Simulation summary

crystal  symmetry  system  functional  remark  result
cubic indium(III) oxide  -  C-Ti pair ($\mathrm{C_{O}}$–$\mathrm{Ti_{In}}$), charge +1, C1 symmetry, atom: the defect's C, with 1 O, 1 Ti and 2 In as neighbours  DFT (r2SCAN)  -  single-atom (Einstein) wavenumber (stiffest axis, with all other atoms held) 741 cm-1; single-atom (Einstein) wavenumber (middle axis, with all other atoms held) 540 cm-1; single-atom (Einstein) wavenumber (softest axis, with all other atoms held) 449 cm-1
outward migration of S at the γ-TiAl(110) surface with Al termination  -  indices of the four-atom cell, 1.5 S atoms/nm², from its most stable site up to 2.15 Å deep to that on the surface  BEEF-vdW on rescaled rev-vdW-DF2 geometries  not checked against measurements; metastable, as a structure with a displaced host atom lies lower; the saddle leads to a state with a displaced host atom  overall barrier (without zero-point energy) 0.68 eV
the aqueous cleavage of the Si-Ge bond of SiH2(OH)-GeH3 (a cluster model of SiGe) by water (helped by NH3)  -  3 further explicit waters, etchant at 1 mol/L, associative path  LC-ωPBE-D3(BJ)/SMD//B3LYP-D4  this method missed its lab check; the change with temperature is unreliable; ωB97M-V's barriers for Ge and SiGe are far above those from measured etch rates  log10 of the Eyring rate per bond in s⁻¹ (80 °C, 1 mol/L of etchant) 2.6
gaseous CoCp(C4H6)  -  name: (butadiene)(cyclopentadienyl)cobalt  r2SCAN-D4//ωB97X-D3(BJ)  not checked against measurements; the double hybrid and the other functionals disagree; a ground state's spin is unsure  adiabatic electron affinity (the anion is rearranged) 0.06 eV
GaN (gallium(III) nitride)  -  Al-F pair ($\mathrm{Al_{Ga}}$–$\mathrm{F_{N}}$), charge +1, spin 1/2, about Cs symmetry, nucleus: Ga with 4 N at 1.94 to 1.95 Å, 3.13 Å from the atom with the most spin, mean of 2 alike  PBEsol on HSE06 geometries  this charge is never the stable one; the isotropic part lacks core polarization  isotropic ⁶⁹Ga hyperfine coupling a 61.7 MHz; axial ⁶⁹Ga hyperfine coupling b (A∥ = a + 2b) 2.43 MHz
reaction Rh(acac)(cod)* → Rh(acac)* + cod* on Rh(211) precovered with 7.9 NH per nm²  -  1.78 nm² cell, acac: acetylacetonate, cod: 1,5-cyclooctadiene  harmonic transition-state theory on optB88-vdW//rev-vdW-DF2  the same calculation in rev-vdW-DF2 missed its lab check on clean surfaces' barriers; the surface itself rearranges; the path may rise further; only an estimate, as no saddle converged; may be too fast, as any rise to the separated fragments isn't counted  log10 of the forward rate constant in s⁻¹ (200 °C) -4.5; log10 of the forward rate constant in s⁻¹ (300 °C) -1.6; log10 of the forward rate constant in s⁻¹ (400 °C) 0.5; log10 of the reaction probability per collision from the gas (300 °C, if the layer doesn't block it) -6.0
Cl_i defect in amorphous In-Ga-Zn oxide, cation ratio In:Ga:Zn = 1:4:1  -  at a site where it rests at charge -1 as a chloride ion, with Cl bonded to Zn at 2.50 Å, In at 2.60 Å, Zn at 2.66 Å, Fermi level at the conduction band minimum, against ½Cl2  hybrid DFT (HSE06)  a learned potential made the glass; not checked against measurements; one site in one model  formation energy (charge -1) -1.04 eV
amorphous Si$_{2}$N$_{2}$O slab with 1.7 NH$_{2}$/nm², 3.4 OH/nm² and 3.4 NH/nm² on its surface  -  F atom (in CF2; bonded to C; one of 2 alike) of reacted CF2 (inserted into a surface Si-N bond), coverage 0.85 per nm²  HSE06 ΔSCF on r2SCAN+rVV10 geometries  not checked against measurements; one small patch, and a learned potential made the glass; the surface is metastable, as it has a lower form; other products may be lower  core-level F 1s binding-energy shift (relative to F bonded to C in gaseous CF2) -4.33 eV
alpha-Al2O3  R-3c  La on Al's site next to interstitial O, charge -2  DFT (r2SCAN)  -  Bader charge of O (one atom 3.1 Å from the defect's centre) -1.67 e; Bader charge of Al (one atom 3.4 Å from the defect's centre) 2.51 e; Bader charge of Al (one atom 3.5 Å from the defect's centre) 2.51 e; Bader charge of O (one atom 3.5 Å from the defect's centre) -1.66 e; Bader charge of O (one atom 3.8 Å from the defect's centre) -1.65 e; Bader charge of Al (one atom 4.0 Å from the defect's centre) 2.51 e
gas-phase reaction Zn(C2H5)2 → ZnH(C2H5) + C2H4  -  -  ωB97M-V//PBE0-D3(BJ)  this method missed its lab check on main-group barriers  activation enthalpy at 298 K (one step) 187.7 kJ/mol
Ru(C$_{2}$H$_{5}$)Cl$_{3}$(a) → Ru(C$_{2}$H$_{4}$)Cl$_{3}$(a) + H(a) on RuAl(110)-Al/Ru  -  -  rev-vdW-DF2  this method missed its lab check  activation barrier from the adsorbed reactant 0.59 eV
H transfer from adsorbed H$_{2}$O to adsorbed acac, giving Hacac* + OH*, on Ir(100)  -  Hacac: acetylacetone (enol), acac: acetylacetonate  harmonic transition-state theory on RPBE//rev-vdW-DF2  -  log10 of the forward rate constant in s⁻¹ (200 °C, per site at unit coverages) 2.3; log10 of the forward rate constant in s⁻¹ (300 °C, per site at unit coverages) 3.7; log10 of the forward rate constant in s⁻¹ (400 °C, per site at unit coverages) 4.8; log10 of the backward rate constant in s⁻¹ (300 °C, per site at unit coverages) 4.9